DFT results

With r²SCAN, we obtain for RhV (P2/m) an average distance from the V site to its 12 nearest neighbors of 2.682 Å.